Computed values

Compound  Space group  System  Method  Remark  Volume per atom [Å^3/atom]
Y2CoO4  I4/mmm  -  GGA-PBE  -  12
Ba2SrZr2SnO9  P3m1  -  rigid-ion Morse (force field)  -  14
Ge₇Sn  Amm2  -  GGA-PBE  -  26
InGa₂AlS₆  Cm  -  SevenNet-0 (machine-learned potential)  doubtful: it relaxed to a cell whose proportions differ from the given one's by over 8%  24
Ge₂Si₃  Cm  -  GGA-PBE  -  22
Zn₂SeTe  R3̄m  -  DFT-LDA  -  20
CoPdNiSi6  Imm2  -1.6% uniaxial strain along [010]  MACE-MPA-0 (machine-learned potential)  -  14
ScAlGa₂N₄  R3m  -  GGA-PBE  -  10